{"formula": "SrRh2Sn2", "sg": "No. 129", "xc": "r²SCAN", "Vzz at the Sr nucleus [×10²¹ V/m²]": 1.55, "Sr quadrupolar asymmetry parameter ηQ": 0.00, "magnitude of CQ(Sr) [MHz]": 11.4, "max. NQR freq. (Sr) [MHz]": 1.90}